DFT results

(2×1)-reconstructed Si(100) surface with one Si–OH and one Si–H per dimer, all Si–OH on the same side of the row, surface Si atom (bonded to H and 2 Si, and to C of the adsorbate; 1.4 Å below the adsorbate-free surface's top heavy atom) beside reacted MeCHO (inserted into a surface Si-Si bond), coverage = 0.85/nm2; HSE06 ΔSCF on r2SCAN+rVV10 geometries (remark: other products may be lower); Si 2p3/2 core-level binding energy (CLBE, from the surface's pre-adsorption vacuum level, aligned to one measured peak) 104.04 eV; ΔE_B(Si 2p3/2) relative to the substrate line 0.36 eV
surface of dried amorphous SiO₂, with exposed Si atoms under strain and 1.4 free OH per square nanometre, surface Si atom (bonded to 3 O, and to O of the adsorbate; 3.0 Å below the adsorbate-free surface's top heavy atom) beside reacted acetone (inserted into a surface Si-O bond), coverage = 0.69/nm2; PBEsol ΔSCF on r2SCAN+rVV10 geometries (remark: its lab check passed, but had no case like this; one small patch, and a learned potential made the glass; the surface is metastable, as it has a lower form; other products may be lower); Si 2p3/2 core-level binding energy (CLBE, from the surface's pre-adsorption vacuum level, aligned to one measured peak) 108.54 eV; ΔE_B(Si 2p3/2) relative to the substrate line -0.03 eV
pristine (010) facet of Pnma NiSi (smallest lattice constant b), surface Si atom (bonded to 4 Ni and Si, and to Ru of the adsorbate; 0.1 Å above the adsorbate-free surface's top heavy atom) beside reacted RuCp2 (rearranged), coverage = 0.89/nm2; RPBE ΔSCF on r2SCAN+rVV10 geometries (remark: its lab check passed, but had no case like this; the thin slab distorts; the surface is metastable, as it has a lower form; other products may be lower); binding energy of the Si 2p3/2 photoemission line (zero at the Fermi level, calibrated using one measured line) 99.59 eV; ΔE_B(Si 2p3/2) relative to the substrate line -0.09 eV
adsorbate-free CoSi₂(111) cut to expose an intact Si-Co-Si sandwich layer, surface Si atom (bonded to 4 Co and Si, and to Ti of the adsorbate; 1.5 Å below the adsorbate-free surface's top heavy atom) beside reacted TiCl4 (split into Cl3Ti (on Co and Si) and Cl (on Co and Si)), coverage = 0.91/nm2; RPBE ΔSCF on r2SCAN+rVV10 geometries (remark: its lab check passed, but had no case like this; other products may be lower); binding energy of the Si 2p3/2 photoemission line (zero at the Fermi level, calibrated using one measured line) 99.62 eV; ΔE_B(Si 2p3/2) relative to the substrate line 0.13 eV